| Crystal | Symmetry | Functional | Calculated smallest valence-to-conduction band gap at the same k-point [eV] |
|---|---|---|---|
| Au3TaSeTe3 | R3m | evGW0@PBEsol | 1.760 |